When electrons in BiZnO3 (R3) is calculated with r2SCAN + spin-orbit coupling (remark: The undoped crystal's own electrons and holes change the coefficient by 10 μV/K or more up to 10¹⁸ per cm³ at 600 K and up to 10¹⁹ at 900 K, and the second set's often at heavier doping and lower temperature too. Those values hang on the gap, and on giving electrons and holes the same relaxation time. r2SCAN usually makes a gap too narrow. HSE06 gives these bands a gap of 1.46 eV), the maximum power factor divided by relaxation time at 300 K is 4.7 ×10¹⁰ W/(m K² s), the maximum power factor divided by relaxation time at 600 K is 14 ×10¹⁰ W/(m K² s) and the maximum power factor divided by relaxation time at 900 K is 24 ×10¹⁰ W/(m K² s).